Computed values

Q: What does TASK on r²SCAN+rVV10 geometries give for Nb_Hf-doped HfS2 (P-3m1) at 2.08% site fraction, 3.1×10²⁰ Nb/cm³ (bulk layered crystal, periodic array of neutral dopants, at the undoped r2SCAN+rVV10 lattice, site symmetry 2/m, no spin-orbit coupling) (remark: not checked against measurements; another form is close in energy, and other methods may prefer it)?
A: The shift of the valence band edge on doping (aligned at the host's cores) is -0.002 eV, the spectral weight kept by the valence band edge is 100 %, the share of the valence band edge on Nb is 0.0 %, the spin splitting of the valence band edge (minority minus majority) is 0.000 eV, the shift of the conduction band edge on doping (aligned at the host's cores) is 0.002 eV and the spectral weight kept by the conduction band edge is 67 %.

Q: What does DFT (r2SCAN) give for 3C-SiC (F-43m) with O on 3.12% of the Si sites (1.5×10²¹ cm⁻³) (periodic array of neutral dopants, at the undoped r2SCAN lattice, site symmetry mm2, no spin-orbit coupling) (remark: not checked against measurements)?
A: The shift of the valence band edge on doping (aligned at the host's cores) is 0.004 eV, the spectral weight kept by the valence band edge is 88 %, the share of the valence band edge on O is 4.7 %, the spin splitting of the valence band edge (minority minus majority) is 0.040 eV, the shift of the conduction band edge on doping (aligned at the host's cores) is 0.196 eV and the spectral weight kept by the conduction band edge is 90 %.

Task: estimate the LAK on r²SCAN geometries result for AlN:S (P6₃mc) with [S] = 6.7×10²⁰ cm⁻³ (1.39% of N sites) (periodic array of neutral dopants, undoped r2SCAN lattice, site symmetry m, no SOC) (remark: not checked against measurements).
Answer: shift of the valence band edge on doping (aligned at the host's cores) -0.017 eV, spectral weight kept by the valence band edge 98 %, share of the valence band edge on S 1.3 %, spin splitting of the valence band edge (minority minus majority) 0.007 eV, shift of the conduction band edge on doping (aligned at the host's cores) 0.027 eV and spectral weight kept by the conduction band edge 87 %

Q: What does TASK on r²SCAN geometries give for heavily lead-doped AlN (P63mc, 2.78% of the aluminum replaced, 1.3×10²¹ dopant atoms/cm³) (neutral dopants on a regular lattice, r2SCAN cell of the dopant-free crystal, SOC off) (remark: not checked against measurements)?
A: The shift of the valence band edge on doping (aligned at the host's cores) is 0.000 eV, the spectral weight kept by the valence band edge is 84 %, the share of the valence band edge on Pb is 1.6 % and the spin splitting of the valence band edge (minority minus majority) is 0.075 eV.

Task: estimate the LAK on r²SCAN geometries result for SiGe (F-43m) with 6.25% of the Ge atoms replaced by V (1.5×10²¹ cm⁻³) (ordered-alloy model without spin-orbit coupling, periodic arrangement of neutral dopant atoms, undoped bulk r2SCAN cell dimensions) (remark: not checked against measurements).
Answer: shift of the valence band edge on doping (aligned at the host's cores) -0.125 eV, spectral weight kept by the valence band edge 79 %, share of the valence band edge on V 20 % and spin splitting of the valence band edge (minority minus majority) 0.232 eV

Task: estimate the TASK on r²SCAN geometries result for substitutionally Zr-doped Zn2SnO4 (P4122) (12.5% of Zn sites, 3.1×10²¹ cm⁻³) (r2SCAN cell dimensions of the dopant-free crystal, periodic neutral dopants on 4-coordinate sites with O ligands, local point group 1, spin-orbit effects excluded) (remark: not checked against measurements; the host is distorted throughout the cell; another form is close in energy, and other methods may prefer it).
Answer: shift of the valence band edge on doping (aligned at the host's cores) -0.072 eV, spectral weight kept by the valence band edge 71 % and share of the valence band edge on Zr 0.2 %

Task: estimate the DFT (r2SCAN) result for P4̅m2 InAlP2 with Te at 6.8×10²⁰ cm⁻³ on 3.12% of P sites (ordered-alloy model without spin-orbit coupling, periodic arrangement of neutral dopant atoms, undoped bulk r2SCAN cell dimensions) (remark: not checked against measurements).
Answer: shift of the valence band edge on doping (aligned at the host's cores) -0.039 eV, spectral weight kept by the valence band edge 99 %, share of the valence band edge on Te 3.1 %, shift of the conduction band edge on doping (aligned at the host's cores) -0.067 eV, spectral weight kept by the conduction band edge 94 % and share of the conduction band edge on Te 1.6 %

Q: What does HSE06 on r²SCAN geometries give for In-doped MgZnO2 (Pmc2₁), 6.25% In_Zn, 1.3×10²¹ cm⁻³ (ordered-alloy model without spin-orbit coupling, periodic arrangement of neutral dopant atoms, undoped bulk r2SCAN cell dimensions) (remark: not checked against measurements)?
A: The shift of the valence band edge on doping (aligned at the host's cores) is -0.051 eV, the spectral weight kept by the valence band edge is 95 %, the share of the valence band edge on In is 0.1 %, the shift of the conduction band edge on doping (aligned at the host's cores) is -0.380 eV, the spectral weight kept by the conduction band edge is 96 % and the share of the conduction band edge on In is 11 %.

Task: estimate the HSE06 on r²SCAN geometries result for Cd-substituted InSb (F-43m, 3.12% Cd occupancy on the In site, 4.5×10²⁰ cm⁻³) (periodic dopant array, charge state q = 0, cell fixed to the undoped r2SCAN+rVV10 lattice, no SOC) (remark: not checked against measurements).
Answer: shift of the valence band edge on doping (aligned at the host's cores) 0.073 eV, spectral weight kept by the valence band edge 99 %, share of the valence band edge on Cd 1.1 %, shift of the conduction band edge on doping (aligned at the host's cores) 0.065 eV, spectral weight kept by the conduction band edge 98 % and share of the conduction band edge on Cd 0.9 %

Task: estimate the LAK on r²SCAN geometries result for heavily fluorine-doped GaN (P63mc, 2.78% of the nitrogen replaced, 1.2×10²¹ dopant atoms/cm³) (periodic array of neutral dopants, undoped r2SCAN lattice, site symmetry m, no SOC) (remark: not checked against measurements; another form is close in energy, and other methods may prefer it).
Answer: shift of the valence band edge on doping (aligned at the host's cores) -0.071 eV, spectral weight kept by the valence band edge 91 % and share of the valence band edge on F 0.3 %

Task: estimate the HSE06 on r²SCAN geometries result for anatase TiO2:H (I41/amd) with H_O on 3.12% of O sites, 1.8×10²¹ cm⁻³ (neutral dopants on a regular lattice, r2SCAN cell of the dopant-free crystal, SOC off) (remark: not checked against measurements).
Answer: shift of the valence band edge on doping (aligned at the host's cores) -0.101 eV, spectral weight kept by the valence band edge 89 %, share of the valence band edge on H 0.1 %, shift of the conduction band edge on doping (aligned at the host's cores) -0.075 eV, spectral weight kept by the conduction band edge 98 % and share of the conduction band edge on H 0.0 %

Q: What does DFT (r2SCAN) give for Ga-substituted ZnSe (F-43m, 1.56% Ga occupancy on the Zn site, 3.4×10²⁰ cm⁻³) (neutral dopants on a regular lattice, r2SCAN cell of the dopant-free crystal, SOC off) (remark: not checked against measurements)?
A: The shift of the valence band edge on doping (aligned at the host's cores) is -0.017 eV, the spectral weight kept by the valence band edge is 99 %, the share of the valence band edge on Ga is 0.1 %, the shift of the conduction band edge on doping (aligned at the host's cores) is -0.100 eV, the spectral weight kept by the conduction band edge is 90 % and the share of the conduction band edge on Ga is 7.2 %.

Task: estimate the TASK on r²SCAN geometries result for P4̅m2 InAlP2 with S at 6.8×10²⁰ cm⁻³ on 3.12% of P sites (ordered-alloy model without spin-orbit coupling, periodic arrangement of neutral dopant atoms, undoped bulk r2SCAN cell dimensions) (remark: not checked against measurements).
Answer: shift of the valence band edge on doping (aligned at the host's cores) -0.062 eV, spectral weight kept by the valence band edge 98 %, share of the valence band edge on S 1.0 %, shift of the conduction band edge on doping (aligned at the host's cores) -0.063 eV, spectral weight kept by the conduction band edge 94 % and share of the conduction band edge on S 2.6 %

Task: estimate the DFT (r2SCAN) result for Si3Ge:Be (P-4m2, [Be] = 7.5×10²⁰ cm⁻³, 2.08% of Si sites) (ordered alloy host, neutral dopants in a periodic supercell, site with 2 Si and 2 Ge neighbors, lattice fixed at undoped r2SCAN values, C_2v site, without spin-orbit coupling) (remark: not checked against measurements; another form is close in energy, and other methods may prefer it).
Answer: shift of the valence band edge on doping (aligned at the host's cores) 0.181 eV, spectral weight kept by the valence band edge 95 %, share of the valence band edge on Be 3.1 %, shift of the conduction band edge on doping (aligned at the host's cores) 0.098 eV, spectral weight kept by the conduction band edge 98 % and share of the conduction band edge on Be 0.8 %

Task: estimate the HSE06 on r²SCAN geometries result for MgZnO2 (Pmc21) with Al on 6.25% of the Mg sites (1.3×10²¹ cm⁻³) (ordered alloy, periodic array of neutral dopants, at the undoped r2SCAN lattice, no spin-orbit coupling) (remark: not checked against measurements).
Answer: shift of the valence band edge on doping (aligned at the host's cores) -0.053 eV, spectral weight kept by the valence band edge 95 %, share of the valence band edge on Al 0.1 %, shift of the conduction band edge on doping (aligned at the host's cores) -0.240 eV, spectral weight kept by the conduction band edge 99 % and share of the conduction band edge on Al 1.3 %

Q: What does DFT (r2SCAN) give for substitutionally Ge-doped Zn2SnO4 (P4122) (6.25% of Zn sites, 1.5×10²¹ cm⁻³) (r2SCAN cell dimensions of the dopant-free crystal, periodic neutral dopants on 4-coordinate sites with O ligands, local point group 2, spin-orbit effects excluded) (remark: not checked against measurements; another form is close in energy, and other methods may prefer it)?
A: The shift of the valence band edge on doping (aligned at the host's cores) is -0.026 eV, the spectral weight kept by the valence band edge is 97 % and the share of the valence band edge on Ge is 0.1 %.